A neutral Gd vacancy in GdSnO (P4/nmm) (24-atom cell) was studied in HSE06 hybrid DFT, where its near-EF spin polarization equals -3.20 %, its net magnetic moment of the simulation cell (spin only) equals 48.3 Bohr magnetons and its highest spin magnetic moment among all atomic sites equals 6.908 Bohr magnetons. Within r2SCAN+D4, a two-dimensional structure of CuSO4 (P2_1/m, #11) (3L) (remark: not the ground state) is found to have a net magnetic moment μ of 0.17 Bohr magnetons per atom. The (010) surface of BaN6 (P21/m) (10.8 Å film) was studied in HSE06 hybrid DFT, where its computed smallest valence-to-conduction band gap at the same k-point equals 5.004 eV. Within r2SCAN meta-GGA, V3Fe4Ga (Pmmm) (remark: doubtful) is found to have a net magnetic moment μ of 0.55 Bohr magnetons per atom. Within DFT (PBEsol), the (110) surface of PtNi2CuAl4 (P4mm) (10.3 Å film) is found to have a density of states within about 0.2 eV of the Fermi energy of 0.372 states/eV per atom. Within optPBE-vdW, MgCu2SiS2Se2 (Fmm2, #42) is found to have a mean atomic volume of 21.0 Å^3/atom. Within r2SCAN meta-GGA, the (110) facet of chalcopyrite GaAlAs2 (10.0 Å slab) is found to have a computed smallest valence-to-conduction band gap at the same k-point of 1.604 eV. TiSnS4 (P2_1/c, #14) was studied in r2SCAN+SOC, where its E_form equals -0.76 eV per atom.